Compound & Case & Functional & Remark & Result \\
\hline
OH-terminated α-cristobalite SiO$_2$(101) with 4.9 single Si-OH groups per nm² & band of the O-H stretch of hydrogen-bonded OH bonded to Si (mixed with the O-H stretch of hydrogen-bonded OH bonded to Ge; the lower in wavenumber of 2 such; one mode per cell) at the reacting site before the step Ge-O-H* + Hf(NMe2)4 → Ge-O-Hf(NMe2)3* + HNMe2 (earlier: GeCl4 binds at O-H and loses Cl as HCl, then H2O replaces the grafted group's Cl with OH, releasing HCl (three times)), 1.6 nm² cell & r2SCAN+rVV10 & - & ⟨d⟩ of the stretching bonds 0.981 Å; bond-parallel Cartesian force constant k$_∥$ between the two bonded atoms 40.8 eV/Å²; proportion of the band due to the named motion 75 %; hydrogen-bonding distance r(H···O) 1.83 Å \\
β-Si$_3$N$_4$(10$\bar{1}$0) (NH$_2$: 4.5 nm⁻², NH: 4.5 nm⁻²) & band of the N-H stretch of weakly hydrogen-bonded NH bonded to Hf and Si (one mode per cell) at the reacting site after the step N-H* + Hf(NMe2)4 → N-Hf(NMe2)3* + HNMe2, 1.3 nm² cell & r2SCAN+rVV10 & the product may have lower forms & ⟨d⟩ of the stretching bonds 1.015 Å; bond-parallel Cartesian force constant k$_∥$ between the two bonded atoms 40.2 eV/Å²; hydrogen-bonding distance r(H···N) 2.28 Å \\
clean (110) surface of molybdenum & band of the C-H stretch of CH3 bonded to three Mo (the highest in wavenumber of 3 such; one mode per cell) at the reacting site after the step InMe3 → InMe2* + Me*, 1.1 nm² cell & PBEsol & the product may have lower forms & ⟨d⟩ of the stretching bonds 1.126 Å \\
bare Ru(0001) & band of the symmetric C-H stretch of CH3 bonded to three Ru (one mode per cell) at the reacting site after the step InMe3 → InMe2* + Me*, 1.0 nm² cell & rev-vdW-DF2 & the product may have lower forms & ⟨d⟩ of the stretching bonds 1.126 Å \\
otherwise H-covered Si(001)-2×1 & band of the antisymmetric Si-H stretch of SiH3 bonded to Si (2 modes per cell) at the reacting site after the step SiH3Cl(g) → SiH3* + Cl* (at the two atoms of one dimer (bare Si and bare Si)), 2.4 nm² cell & PBEsol & the product may have lower forms & ⟨d⟩ of the stretching bonds 1.499 Å \\
α-Al$_2$O$_3$(0001) (hydroxylated, bridging OH: 15.3 nm⁻²) & band of the symmetric Mo-F stretch of F bonded to Mo (one mode per cell) at the reacting site after the step O-MoF5* + H2O → O-MoF4(OH)* + HF (earlier: MoF6 binds at O-H and loses F as HF), 1.4 nm² cell & PBEsol & the product may have lower forms & ⟨d⟩ of the stretching bonds 1.895 Å \\
amorphous InGaZnO4 with 6.9 OH per nm² & band of the Si-H stretch of SiH2 bonded to two O (the lower in wavenumber of 2 such; one mode per cell) at the reacting site after the step O-H* + O-SiH3* → (O)2SiH2* + H2 (earlier: SiH3(NiPr2) binds at O-H and loses NiPr2 as HNiPr2), 1.2 nm² cell & PBEsol & one small patch, and a learned potential made the glass; the product may have lower forms & ⟨d⟩ of the stretching bonds 1.515 Å \\